Computed values

Formula  Space group  Method  Result
trigonal Ta3VCr8  P3m1, No. 156  r2SCAN  number of 5d electrons per tantalum atom in filled states 3.9; tantalum 5d band centre (filled states only, Fermi level at zero) -2.48 eV; number of 3d electrons per vanadium atom in filled states 3.8; vanadium 3d band centre (filled states only, Fermi level at zero) -1.82 eV; number of 3d electrons per chromium atom in filled states 5.2; chromium 3d band centre (filled states only, Fermi level at zero) -2.15 eV
CsSrTaSe4  P21/m  r²SCAN+rVV10  number of 5p electrons per cesium atom in filled states 6.0; band center ε_5p − E_VBM of occupied Cs states -7.63 eV; number of 5d electrons per tantalum atom in filled states 3.7; number of 4p electrons per selenium atom in filled states 4.8; band center ε_4p − E_VBM of occupied Se states -1.64 eV
monoclinic C4H12AlN  P21/c, No. 14  r²SCAN+rVV10  number of 2p electrons per carbon atom in filled states 3.1; band center ε_2p − E_VBM of occupied C states -4.24 eV
monoclinic Ba3Rh2Ga4  C2/m, No. 12  r2SCAN  number of 5p electrons per barium atom in filled states 5.9; barium 5p band centre (filled states only, Fermi level at zero) -13.82 eV; number of 4d electrons per rhodium atom in filled states 8.5; rhodium 4d band centre (filled states only, Fermi level at zero) -2.26 eV; number of 4s electrons per gallium atom in filled states 1.4; gallium 4s band centre (filled states only, Fermi level at zero) -6.04 eV
orthorhombic PbYb2S4  Pnma, No. 62  r²SCAN+rVV10  number of 6s electrons per lead atom in filled states 1.8; lead 6s band centre (filled states only, Fermi level at zero) -7.89 eV; number of 6p electrons per lead atom in filled states 1.4; number of 5d electrons per ytterbium atom in filled states 1.7; number of 4f electrons per ytterbium atom in filled states 13.5; ytterbium 4f band centre (filled states only, Fermi level at zero) -0.81 eV
triclinic SrFe(PO4)2  P-1, No. 2  r²SCAN+U  number of 3d electrons per iron atom in filled states 5.6; band center ε_3d − E_VBM of occupied Fe states -5.76 eV; number of 3p electrons per phosphorus atom in filled states 1.0; band center ε_3p − E_VBM of occupied P states -5.01 eV; number of 2p electrons per oxygen atom in filled states 5.0; band center ε_2p − E_VBM of occupied O states -2.93 eV
monoclinic Sc8Cu2Ga  C2/m, No. 12  r2SCAN  number of 3d electrons per scandium atom in filled states 1.9; scandium 3d band centre (filled states only, Fermi level at zero) -1.15 eV; number of 3d electrons per copper atom in filled states 9.7; copper 3d band centre (filled states only, Fermi level at zero) -3.33 eV; number of 4s electrons per gallium atom in filled states 1.3; gallium 4s band centre (filled states only, Fermi level at zero) -6.51 eV
triclinic C26H31NO4  P1, No. 1  r²SCAN+rVV10  number of 2p electrons per carbon atom in filled states 2.8; band center ε_2p − E_VBM of occupied C states -5.11 eV; number of 1s electrons per hydrogen atom in filled states 0.7; band center ε_1s − E_VBM of occupied H states -5.51 eV; number of 2p electrons per oxygen atom in filled states 4.3; band center ε_2p − E_VBM of occupied O states -4.42 eV
orthorhombic HfZrGe4  Amm2, No. 38  r2SCAN  number of 5d electrons per hafnium atom in filled states 3.2; hafnium 5d band centre (filled states only, Fermi level at zero) -3.25 eV; number of 4d electrons per zirconium atom in filled states 3.2; zirconium 4d band centre (filled states only, Fermi level at zero) -2.94 eV; number of 4s electrons per germanium atom in filled states 1.3; germanium 4s band centre (filled states only, Fermi level at zero) -9.21 eV
CaAg4Au8  I4/mmm  r2SCAN  number of 4d electrons per silver atom in filled states 9.8; silver 4d band centre (filled states only, Fermi level at zero) -4.79 eV; number of 5d electrons per gold atom in filled states 9.8; gold 5d band centre (filled states only, Fermi level at zero) -4.10 eV
rhombohedral LaNi2Cu  R3m, No. 160  r2SCAN  number of 5d electrons per lanthanum atom in filled states 2.3; lanthanum 5d band centre (filled states only, Fermi level at zero) -2.53 eV; number of 4f electrons per lanthanum atom in filled states 0.2; lanthanum 4f band centre (filled states only, Fermi level at zero) -1.98 eV; number of 3d electrons per nickel atom in filled states 8.9; nickel 3d band centre (filled states only, Fermi level at zero) -1.75 eV
C8H11ClOPtS  P-1  r²SCAN+rVV10  number of 5d electrons per platinum atom in filled states 8.7; band center ε_5d − E_VBM of occupied Pt states -1.74 eV; number of 1s electrons per hydrogen atom in filled states 0.7; band center ε_1s − E_VBM of occupied H states -5.46 eV; number of 2p electrons per carbon atom in filled states 3.0; band center ε_2p − E_VBM of occupied C states -4.35 eV
monoclinic YPd3As2  C2/m, No. 12  r2SCAN  number of 4d electrons per yttrium atom in filled states 2.0; yttrium 4d band centre (filled states only, Fermi level at zero) -3.00 eV; number of 4d electrons per palladium atom in filled states 9.2; palladium 4d band centre (filled states only, Fermi level at zero) -3.54 eV; number of 4s electrons per arsenic atom in filled states 1.6; arsenic 4s band centre (filled states only, Fermi level at zero) -12.12 eV
rhombohedral Ni3Zn2As  R-3m, No. 166  r2SCAN  number of 4p electrons per arsenic atom in filled states 4.0; arsenic 4p band centre (filled states only, Fermi level at zero) -5.74 eV
monoclinic Sc3AsOS  P21/m, No. 11  r2SCAN  number of 3d electrons per scandium atom in filled states 1.7; scandium 3d band centre (filled states only, Fermi level at zero) -3.48 eV; number of 4s electrons per arsenic atom in filled states 1.6; arsenic 4s band centre (filled states only, Fermi level at zero) -11.69 eV; number of 4p electrons per arsenic atom in filled states 4.1; arsenic 4p band centre (filled states only, Fermi level at zero) -3.47 eV
V5Ga2Ge  I4/mcm  r2SCAN  number of 3d electrons per vanadium atom in filled states 4.0; vanadium 3d band centre (filled states only, Fermi level at zero) -1.69 eV; number of 4s electrons per gallium atom in filled states 1.2; gallium 4s band centre (filled states only, Fermi level at zero) -7.19 eV; number of 4p electrons per gallium atom in filled states 2.5; gallium 4p band centre (filled states only, Fermi level at zero) -3.22 eV
monoclinic Ca2UHfN4  P2/m, No. 10  r2SCAN  number of 2p electrons per nitrogen atom in filled states 4.2; nitrogen 2p band centre (filled states only, Fermi level at zero) -3.82 eV
monoclinic RbHoP4O12  P21/c, No. 14  r2SCAN  number of 2p electrons per oxygen atom in filled states 5.0; band center ε_2p − E_VBM of occupied O states -2.65 eV
Mn7FeO10Cl3  Fm-3m  r²SCAN+U  number of 3d electrons per manganese atom in filled states 5.0; band center ε_3d − E_VBM of occupied Mn states -3.45 eV; number of 3d electrons per iron atom in filled states 5.6; band center ε_3d − E_VBM of occupied Fe states -5.80 eV; number of 2p electrons per oxygen atom in filled states 5.1; band center ε_2p − E_VBM of occupied O states -3.26 eV
RhP3O9  P-1  r2SCAN  number of 4d electrons per rhodium atom in filled states 7.2; band center ε_4d − E_VBM of occupied Rh states -1.97 eV; number of 3p electrons per phosphorus atom in filled states 1.0; band center ε_3p − E_VBM of occupied P states -7.07 eV; number of 2p electrons per oxygen atom in filled states 4.8; band center ε_2p − E_VBM of occupied O states -4.63 eV
tetragonal Sc2MoInC  P4/mmm, No. 123  r2SCAN  number of 5p electrons per indium atom in filled states 2.6; indium 5p band centre (filled states only, Fermi level at zero) -2.02 eV; number of 2p electrons per carbon atom in filled states 3.3; carbon 2p band centre (filled states only, Fermi level at zero) -3.35 eV
monoclinic KFeCrS3  P21/m, No. 11  r2SCAN  number of 3p electrons per sulfur atom in filled states 4.8; sulfur 3p band centre (filled states only, Fermi level at zero) -3.58 eV
monoclinic Li4Ca3Si2N6  C2/m, No. 12  r2SCAN  number of 3p electrons per silicon atom in filled states 1.1; band center ε_3p − E_VBM of occupied Si states -3.98 eV; number of 2p electrons per nitrogen atom in filled states 4.7; band center ε_2p − E_VBM of occupied N states -2.27 eV
tetragonal Cs3Li2F6  I4/mmm, No. 139  r2SCAN  number of 5p electrons per cesium atom in filled states 5.9; cesium 5p band centre (filled states only, Fermi level at zero) -4.80 eV; number of 2p electrons per fluorine atom in filled states 5.7; fluorine 2p band centre (filled states only, Fermi level at zero) -1.02 eV